DFT results

* Ti2Rh4SiGe (Cmmm), (001) in-plane biaxial strain of +1.5%: r2SCAN average volume per atom 14 Å^3/atom
* CuNb3O8 (C2/c): MACE-MPA-0 (machine-learned potential) formation energy from the elements -2.4 eV atom⁻¹
* W2Ti2Te5Se3 (Pm): optB88-vdW N(E) within ~0.4 eV of E_F 0.433 states/eV per atom
* CdMg3Se2STe (Cm): PBEsol average volume per atom 27 Å^3/atom